DFT-LDA gives the (001) face of orthorhombic Ca2 Ni1 (Cmcm, No. 63) (t_film = 6.0 Å) an electronic density of states near the Fermi level (within about 0.2 eV) of 0.662 states/eV per atom. N12 gives YRhSb (F-43m) an electronic density of states near the Fermi level (within about 0.2 eV) of 1.036 states/eV per atom, a mean Fermi velocity ⟨vF⟩ of 3.274 10⁵ m/s, a shear modulus (VRH average) of 43.19 GPa, a Young's modulus (Voigt–Reuss–Hill average) of 114.2 GPa, an elastic stiffness constant C11 of 181.2 GPa and an elastic stiffness constant C12 of 69.47 GPa. MS-B86bl predicts that trigonal La1 Mg1 Ni2 Si2 (P-3m1, No. 164) has an electronic density of states near the Fermi level (within about 0.2 eV) of 0.606 states/eV per atom. PBEsol+SOC predicts that the (001) face of tetragonal ordered Ta0.5Nb0.5C (I41/amd, No. 141) (t_film = 11.1 Å) has an electronic density of states near the Fermi level (within about 0.2 eV) of 0.363 states/eV per atom. HSE06 hybrid DFT predicts that the (110) face of tetragonal Ir1 Pt1 W2 (P4/mmm, No. 123) (t_film = 5.8 Å) (remark: doubtful) has an electronic density of states near the Fermi level (within about 0.2 eV) of 0.644 states/eV per atom. r²SCAN+SOC predicts that tetragonal Au1 Ge1 P2 (I-42d, No. 122) has an electronic density of states near the Fermi level (within about 0.2 eV) of 0.479 states/eV per atom. GGA-PBEsol predicts that the (110) face of tetragonal Al1 Cu4 Y5 (P4/mmm, No. 123) (t_film = 9.7 Å) has an electronic density of states near the Fermi level (within about 0.2 eV) of 0.856 states/eV per atom. r²SCAN+rVV10 gives the (010) surface of Y2Ni2Sn (Immm) (5.6 Å film) an electronic density of states near the Fermi level (within about 0.2 eV) of 0.678 states/eV per atom. MS0 gives tetragonal Au8 Sb1 (I4/mmm, No. 139) an electronic density of states near the Fermi level (within about 0.2 eV) of 0.326 states/eV per atom. DFT-LDA gives the (100) face of tetragonal Ir2 Pd1 Si2 (P4/mbm, No. 127) (t_film = 14.0 Å) an electronic density of states near the Fermi level (within about 0.2 eV) of 0.435 states/eV per atom. r2SCAN meta-GGA gives a film with its surfaces parallel to the (11-20) planes of tungsten hemicarbide (W2C) (~10 Å thick, outermost W replaced by Nb) an electronic density of states near the Fermi level (within about 0.2 eV) of 0.509 states/eV per atom. HSE06 hybrid DFT gives the (001) surface of La5RuTe4 (I4/m) (9.6 Å film) an electronic density of states near the Fermi level (within about 0.2 eV) of 0.401 states/eV per atom. r²SCAN+D3(BJ) gives the (010) surface of Au2Al (Cmc21) (17.7 Å film) an electronic density of states near the Fermi level (within about 0.2 eV) of 0.284 states/eV per atom. r2SCAN meta-GGA predicts that the (11-20) face of trigonal Ag2 Al4 Cu1 Ir1 (P3m1, No. 156) (t_film = 4.2 Å) has an electronic density of states near the Fermi level (within about 0.2 eV) of 0.491 states/eV per atom. HSE06 hybrid DFT gives the (111) surface of Ti6Ga2C (Fm-3m) (4.7 Å film) an electronic density of states near the Fermi level (within about 0.2 eV) of 0.310 states/eV per atom, a degree of spin polarisation around EF of 30.16 % and a largest local spin magnetic moment μ_spin of 0.729 Bohr magnetons. vdW-DF3-opt1 gives the (001) face of orthorhombic Bi2 Ga1 In8 (Immm, No. 71) (t_film = 8.1 Å) an electronic density of states near the Fermi level (within about 0.2 eV) of 0.617 states/eV per atom.